First-principles data

Crystal  Symmetry  System  measured  Theory  Electron affinity χ [eV]
Cu2Ga2Te3Se  C2  (11-1) surface, ending in CuGaTeSe over CuTe, from the bulk band edges  -  HSE  3.87
ZrOS  P213  (110) surface, ending in S over ZrOS, from the bulk band edges  -  HSE  3.51
m-ZrO2 (11-1) surface  -  O termination above O and O, from the bulk band edges  ZrO2 (phase not stated): electron affinity = 2.5 eV  HSE  2.62
BeZnSn2As4 (110) surface  #121  a half-occupied layer of As termination above BeZnAs2, from the bulk band edges  -  r²SCAN  4.67
In4GeS4 (100) surface  #205  In termination above In and 2 S, from the bulk band edges  -  HSE  4.09
Ba2ZnSb2 (010) surface  #72  Ba termination above Sb, from the bulk band edges  -  r²SCAN+rVV10  2.47
ordered Hf0.25Zr0.75O2 (102) surface  #2  4 O termination above 2 O, from the bulk band edges  -  r²SCAN  1.99
Bi2S3 (20-1) surface  #12  S termination above S and 2 Bi, from the bulk band edges  -  r²SCAN+rVV10  5.15